{"compound": "β-Si3N4(0001) with 6.0 NH2 and 6.0 NH per nm²", "system": "band of the Si-N stretch of NH2 bonded to Si (mixed with the motion of the slab's own bonds; 3 modes per cell) at the reacting site before the step N-H* + Hf(OMe)4 → N-Hf(OMe)3* + MeOH, 1.5 nm² cell", "method": "r2SCAN+rVV10", "remark": "such values missed their lab check in r2SCAN+rVV10", "harmonic wavenumber of the band's lowest mode [cm-1]": 825, "harmonic wavenumber of the band's highest mode [cm-1]": 842, "harmonic wavenumber (as seen by a field normal to the surface) [cm-1]": 842, "harmonic wavenumber (as seen by a field parallel to the surface) [cm-1]": 833}
{"compound": "dimerized Si(100) slab (2×1 reconstruction, one terminal H per dimer atom)", "system": "band of the symmetric N-C stretch of CH3 bonded to N (mixed with the rock of CH3 bonded to N; 2 modes per cell) at the reacting site after the step Si-H* + HfCp(NMe2)3 → Si-Hf(C5H5)(NMe2)2* + HNMe2, lateral cell size 1.2 nm²", "method": "r2SCAN+rVV10", "remark": "the product may have lower forms", "harmonic wavenumber of the band's lowest mode [cm-1]": 955, "harmonic wavenumber of the band's highest mode [cm-1]": 961}
{"compound": "hydroxylated α-Al2O3(0001) surface with 15.3 bridging OH groups per nm²", "system": "band of the antisymmetric Si-C stretch of CH3 bonded to Si (mixed with the rock of CH3 bonded to Si; 2 modes per cell) at the reacting site after the step O-H* + SiMe3(NMe2) → O-SiMe3* + HNMe2, lateral cell size 1.4 nm²", "method": "r2SCAN+rVV10", "remark": "such values missed their lab check in r2SCAN+rVV10; the product may have lower forms", "harmonic wavenumber of the band's lowest mode [cm-1]": 655, "harmonic wavenumber of the band's highest mode [cm-1]": 670}
{"compound": "hydroxylated m-HfO2(-111) (2.3 terminal OH and 2.3 μ-OH per nm²)", "system": "band of the O-H stretch of hydrogen-bonded OH bonded to two Hf (3 modes per cell), lateral cell size 1.3 nm²", "method": "r2SCAN+rVV10", "remark": "such values missed their lab check in r2SCAN+rVV10", "harmonic wavenumber of the band's lowest mode [cm-1]": 3112, "harmonic wavenumber of the band's highest mode [cm-1]": 3117}
{"compound": "AlN(10-10) with all Al on-top sites singly occupied by NH2 and all N on-top sites by H", "system": "band of the C-H stretch of CH2 bonded to C and N (the 3rd highest in wavenumber of 3 such; 4 modes per cell) at the reacting site after the step N-H* + Hf(NEtMe)4 → N-Hf(NEtMe)3* + HNEtMe, lateral cell size 0.9 nm²", "method": "r2SCAN+rVV10", "remark": "noisy force constants; the product may have lower forms", "harmonic wavenumber of the band's lowest mode [cm-1]": 2857, "harmonic wavenumber of the band's highest mode [cm-1]": 2933, "harmonic wavenumber (as seen by a field normal to the surface) [cm-1]": 2908, "harmonic wavenumber (as seen by a field parallel to the surface) [cm-1]": 2891}
{"compound": "α-cristobalite SiO2(101) with 4.9 single silanols per nm²", "system": "band of the skeletal bend at C bonded to three C and Hf (mixed with the C-C stretch of CH3 bonded to C; 4 modes per cell) at the reacting site after the step O-H* + Hf(MeCp)2Me(OMe) → O-Hf(MeCp)2(OMe)* + CH4, 1.6 nm² cell", "method": "r2SCAN+rVV10", "remark": "such values missed their lab check in r2SCAN+rVV10; the product may have lower forms", "harmonic wavenumber of the band's lowest mode [cm-1]": 630, "harmonic wavenumber of the band's highest mode [cm-1]": 646}
{"compound": "OH/H-terminated Ge(100)-(2×1) (one of each per dimer, all OH on the same side of the dimer row)", "system": "band of the bend of GeH bonded to three Ge (2 modes per cell) at the reacting site before the step O-H* + MoO2Cl2 → O-MoO2Cl* + HCl, lateral cell size 1.3 nm²", "method": "r2SCAN+rVV10", "harmonic wavenumber of the band's lowest mode [cm-1]": 529, "harmonic wavenumber of the band's highest mode [cm-1]": 552}